At the r²SCAN+rVV10 level, a W atom (in Cl3H3N2W; bonded to N and 3 Cl, and to N of the surface) of the adsorbed product of the step N-WCl4* + N2H4 → N-WCl3(NHNH2)* + HCl (earlier: WCl5 binds at N-H and loses Cl as HCl) on (0001) surface of β-Si3N4 with NH2 and NH coverages of 6.0 and 6.0 nm⁻² (surface coverage 0.67 nm⁻²) (remark: the product may have lower forms) shows a tungsten–nitrogen bond length of 1.95 Å, a smallest bond length d(W–Cl) of 2.37 Å, a distance from W to its farthest bonded Cl neighbor of 2.38 Å, an interatomic distance of the W-N bond (adsorbate to substrate) of 1.78 Å and a height along the surface normal, measured from the adsorbate-free slab's topmost heavy atom of 1.7 Å.